At the r2SCAN+rVV10 level, a free-standing (100) film of 8 cation layers cut from tetragonal (P42/nmc) ZrO2 (indexed on a 3.6 × 3.6 × 5.2 Å cell, with 3 × (O replaced by 2 F) on each face per 37 Å² cell) (remark: not checked against measurements; it may have no barrier to the lower form; only metastable) shows a surface excess stress parallel to the cell edge of length 5.20 Å (positive values indicate tension) of 2.14 N/m, a surface stress in the in-plane direction orthogonal to the 5.20 Å edge of the surface cell (positive values tensile) of -0.66 N/m and an absolute shear surface stress along the 5.20 Å lattice vector of 0.34 N/m. According to r2SCAN+rVV10, an isolated slab with 6 metal-atom layers built from bulk non-polar Pbcn HfO2 in the (100) orientation (orientation given for a 4.9 × 5.7 × 5.2 Å bulk cell, each surface with 1 NH in place of 1 O per 30 Å²) (remark: not checked against measurements) has a surface excess stress parallel to the cell edge of length 5.20 Å (positive values indicate tension) of 0.67 N/m, a surface stress in the in-plane direction orthogonal to the 5.20 Å edge of the surface cell (positive values tensile) of 6.34 N/m and an absolute shear surface stress along the 5.20 Å lattice vector of 0.30 N/m. According to r2SCAN+rVV10, an unsupported (11-20) nanosheet of 8 cation layers taken from the wurtzite polymorph of ZnO (P6_3mc) (zero adsorbate coverage) (remark: not checked against measurements) has a surface excess stress parallel to the cell edge of length 5.20 Å (positive values indicate tension) of -0.80 N/m, a surface stress in the in-plane direction orthogonal to the 5.20 Å edge of the surface cell (positive values tensile) of -0.30 N/m and an absolute shear surface stress along the 5.20 Å lattice vector of 0.00 N/m.